DFT results

| formula | case | functional | zero-point correction to the adsorption energy of the unreacted molecule [eV] | ΔZPVE from isolated reactants to isolated products [eV] |
|---|---|---|---|---|
| hydroxylated monoclinic HfO2(-111) surface bearing 2.3 terminal OH and 2.3 bridging OH per nm² | reaction OH* + NH3 → NH2* + H2O (surface group's replacement), periodic cell with a 1.31 nm² cross section | r2SCAN+rVV10 | 0.14 | -0.05 |
| H:Si(100)-2×1 with both atoms of every dimer singly terminated | reaction Si-H* + Pt(acac)2 → Si-Pt(acac)* + Hacac (ligand exchange on a hydrogen-ended surface), periodic cell with a 1.18 nm² cross section | r2SCAN+rVV10 | 0.00 | 0.04 |